| Crystal | Case | Functional | Remark | E$_{elec}$(S = 1/2) − E$_{elec}$(S = 3/2) [eV] |
|---|---|---|---|---|
| gaseous TiH | name: titanium monohydride | B2GP-PLYP-D3(BJ)//ωB97X-D3(BJ) | the doublet is spin-contaminated, so the true gap may differ much | 0.38 |
| gaseous MnO2Cl⁻ | quartet, anion of: chlorodioxomanganese | PBE0-D3(BJ)//ωB97X-D3(BJ) | a ground state's spin is unsure | 0.41 |
| gaseous ReOF⁺ | quartet, cation of: fluorooxorhenium | ωB97M-V//ωB97X-D3(BJ) | the doublet is spin-contaminated, so the true gap may differ much | 0.39 |
| gaseous TiBr2⁻ | quartet, anion of: titanium dibromide | ωB97M-V//ωB97X-D3(BJ) | a ground state's spin is unsure | -0.08 |